Calculated properties

We ran MACE-MPA-0 (machine-learned potential) on Ag2CuSn (P3m1, trigonal) and found that its C44 is 15.59 GPa, its Voigt-Reuss-Hill Poisson ratio ν_VRH is 0.405, its aggregate compressional wave velocity VP is 3.112 km/s, its polycrystalline transverse sound velocity is 1.242 km/s and its Debye temperature derived from elastic moduli is 157.2 K.

When BN4Sc3 (R-3m, rhombohedral) is calculated with DFT-PBE (remark: doubtful: the gap is so narrow that the bands may be crossed or inverted), the theoretical Eg is 0.06 eV.

When 2H-CSi (started as wurtzite) is calculated with PET-OMAD-S (machine-learned potential), the relative energy vs. the R3m polymorph is 4.34 meV/atom.

We ran DFT-PBE on Br3Cl3K2Mo (R3m, rhombohedral) (-2.25% uniaxial strain along [0001]) and found that its mean strain normal to the load axis is 0.684 %.